Calculated properties

At the r2SCAN+rVV10 level, a free-standing (111) film of 10 cation layers cut from polar orthorhombic (Pca21) ZrO2 (polar axis c, with 1 × (OH⁻ added on the positive face and H⁺ added on the negative face) per 46 Å² cell) (remark: not checked against measurements) shows a longitudinal surface stress along the 7.17 Å edge of the surface cell (negative if compressive) of 5.18 N/m, a surface stress perpendicular to the 7.17 Å cell edge (tensile positive) of 2.76 N/m and an unsigned shear surface stress along the cell's 7.17 Å side of 0.13 N/m.